Computed values

EAM (force field) predicts that Co4Ni5Pt (Amm2) (+1.8% shear strain between [100] and [001]) has an energy relative to the unstrained cell of 1.209 meV/atom and a shear stress of 1.917 GPa.

LDA gives monoclinic C6H4Br2S (P21/c) (pressure: 1 GPa) (remark: doubtful) a mean electron mass of 5.23 m_e.

HSE06 predicts that Pb2CdSSe2 (I4mm) (+0.8% biaxial strain in the (001) plane) has a calculated smallest direct gap of 1.418 eV.

WC gives L12 Pd3Au (Pm-3m) a mean Fermi velocity of 2.844 10⁵ m/s.

PET-OMat-S (machine-learned potential) predicts that tetragonal Co1 Fe6 Ge1 (P4/mmm) has a shear modulus (Hill average) of 66.37 GPa, a Young's modulus (Hill average) of 172.4 GPa, an elastic constant C11 of 260.6 GPa, an elastic constant C12 of 53.41 GPa, an elastic constant C13 of 122.5 GPa and an elastic constant C33 of 172.2 GPa.

HSE06 predicts that monoclinic Hg5 Mg2 S1 Te6 (Cm) has a density of 6.583 g/cm³, a mean distance to the nearest neighbour of 2.727 Å, a lattice constant b of 4.570 Å, a lattice constant c of 6.394 Å, a β of the conventional cell of 101.2 ° and a mean distance from the Hg site to its 4 nearest neighbours of 2.805 Å.

PBEsol predicts that rhombohedral In6 O1 (R-3m) has a volume of 30.4 Å³/atom.

HISS predicts that orthorhombic Hf2 In1 O7 Y1 (Imma) has a calculated smallest direct gap of 3.729 eV.